Calculated properties

DFT-r2SCAN run on Mg2Ta2O7 (space group #12), uniaxial [100] strain of -1% finished: volume = 14 Å³ per atom
DFT-PBEsol run on V9W4 (space group R-3m) finished: net moment = 0.0 μB per atom
DFT-r2SCAN run on Ta2Mn3Al (space group #65), under biaxial strain of -1.2% in the (001) plane finished: calculated band gap = 0.0 eV
PET-OMAD-S+D3(BJ) (machine-learned potential) run on SnPtSSe3 (space group Cm) (remark: doubtful: it relaxed to a cell whose proportions differ from the given one's by over 8%) finished: energy of formation = -0.4 eV per atom
DFT-HSE06 run on Ta2NbSiC4 (space group #156) finished: calculated band gap = 0.0 eV
MACE-MPA-0 (machine-learned potential) run on La3Rh2NiSn3 (space group #189) finished: lowest optical phonon at the zone centre (negative if imaginary) = 72.94 cm⁻¹
DFT-r2SCAN run on Fe7Au9 (space group #139), at the lattice parameters of Fe7Pd9 finished: net moment = 0.2 μB per atom
DFT-PBEsol run on ordered Cs2PdTe1.5Se0.5 (space group #12), Cm chemical order, 0% hetero-pairs finished: volume = 35 Å³ per atom
r2SCAN+rVV10 run on HfZr3O8 (space group P1) finished: hole mass (harmonic mean over directions) = 1.902 m_e
mBEEF run on RuAlC (space group #11) finished: density of states within about 0.4 eV of the Fermi level = 0.316 states/eV per atom
SevenNet-0 (machine-learned potential) run on ScCuF6 (space group #166) (remark: without LO-TO splitting) finished: top optical phonon = 552 cm⁻¹
DFT-r2SCAN run on Ta5VCr2 (space group #139), under biaxial strain of +3% in the (110) plane finished: strain normal to the (110) plane = -3.022 %